First-principles data

- ordered Hf0.5Zr0.5O2 (space group P21), Ag_Hf, atomically ordered alloy: DD-RSH-CAM distance between Ag and its nearest neighbor O in the -2 charge state 2.08 Å, Ag displacement from the ideal lattice site, charge state -2 0.17 Å, distance between Ag and its nearest neighbor O in the -3 charge state 2.20 Å, Ag displacement from the ideal lattice site, charge state -3 0.10 Å
- β-Si3N4(0001) with 6.0 NH2 and 6.0 NH per nm², band of the antisymmetric Si-N stretch of N bonded to two C and Si (mixed with the symmetric N-C stretch of CH3 bonded to N; one mode per cell) at the reacting site after the step N-H* + SiMe2(NMe2)2 → N-SiMe(NMe2)2* + CH4, 1.5 nm² cell: rev-vdW-DF2 (remark: not checked against measurements; the product may have lower forms) surface-normal component of the infrared intensity per cell 0.4 km/mol
- a Si dangling bond (backed by three Si) near the interface of Al2O3 on Si(001), 0.5 Å into the Si from interface 2, the lower (001) face of Si against Al2O3, total charge -1, reaction: Si-H + H in a bond of the channel → bare Si + H2: HSE06 (remark: one path at one site in one model; the bonds that change differ from those named; this method missed its lab check) forward energy barrier 1.12 eV, reverse activation energy 1.02 eV, energy difference between final and initial states, E_f − E_i 0.11 eV
- low-cristobalite SiO2(101) (single-silanol coverage: 4.9 nm⁻²), band of the Si-O stretch of OH bonded to Si (mixed with the motion of the slab's own bonds; 2 modes per cell) at the reacting site before the step O-HfCl3* + NH3 → O-HfCl2(NH2)* + HCl (earlier: HfCl4 binds at O-H and loses Cl as HCl), slab model with a cell area of 1.6 nm²: r2SCAN+rVV10 (remark: such values missed their lab check in r2SCAN+rVV10) lowest harmonic normal-mode frequency within the band 967 cm-1, ν̃_harm of the band's highest-wavenumber component 988 cm-1, band position in the harmonic approximation with the electric vector perpendicular to the surface 973 cm-1, harmonic vibrational frequency (E ∥ surface) 983 cm-1